Simulation summary

DFT-PBEsol predicts that orthorhombic Zr2Nb2CB3 (Cmmm) has a density of states within about 0.2 eV of the Fermi level of 0.253 states/eV per atom, a shear modulus (Hill average) of 140.9 GPa, a Young's modulus (Hill average) of 349.2 GPa, a Poisson's ratio (Hill average) of 0.239, a longitudinal speed of sound in a polycrystal of 7.796 km/s and a transverse speed of sound in a polycrystal of 4.567 km/s.
OFR2 gives C40 VSi2 (uniaxial [11-20] strain of -2.4%) a density of states within about 0.2 eV of the Fermi level of 0.578 states/eV per atom, an energy relative to the unstrained cell of 9.305 meV/atom and a uniaxial stress, positive in tension of -9.736 GPa.